{"compound": "Co8Fe4Si3Sn", "space_group": "Pm-3m", "method": "DFT (PBEsol)", "energy of formation [eV/atom]": -0.29}
{"compound": "Al5Lu4Sc", "space_group": "P4/mmm", "method": "DFT (r2SCAN)", "energy of formation [eV/atom]": -0.43}
{"compound": "Cl6In2LaTl", "space_group": "R3", "method": "AM05", "energy of formation [eV/atom]": -1.50}
{"compound": "F30O6Se7", "space_group": "R-3", "method": "DFT-LDA", "remark": "doubtful: it includes the strain energy of another functional's geometry", "energy of formation [eV/atom]": -1.59}
{"compound": "Hf3O8Ti", "space_group": "Cmmm", "method": "DFT (r2SCAN)", "energy of formation [eV/atom]": -3.53}
{"compound": "InSb4ScY2", "space_group": "I-4m2", "method": "DFT (r2SCAN)", "energy of formation [eV/atom]": -0.89}
{"compound": "MoCuO4", "space_group": "Cmmm", "experiment": "MoCuO4 (P-1): formation enthalpy -225 kcal/mol (298 K)", "method": "DFT (PBEsol)", "remark": "doubtful", "energy of formation [eV/atom]": -1.42}
{"compound": "Al4As4In3Sb3", "space_group": "R3m", "method": "DFT (r2SCAN)", "energy of formation [eV/atom]": -0.36}
{"compound": "Ga3AlNSb3", "space_group": "R3m", "method": "vdW-DF-cx", "remark": "doubtful: it includes the strain energy of another functional's geometry", "energy of formation [eV/atom]": 0.07}
{"compound": "LiMg7", "space_group": "P-6m2", "method": "hybrid DFT (HSE06)", "remark": "doubtful: it includes the strain energy of another functional's geometry", "energy of formation [eV/atom]": -0.02}
{"compound": "S3Sr", "space_group": "P-421m", "method": "AM05", "energy of formation [eV/atom]": -1.21}
{"compound": "CdHgPb2Se4", "space_group": "P3m1", "method": "DFT (PBEsol)", "energy of formation [eV/atom]": -0.33}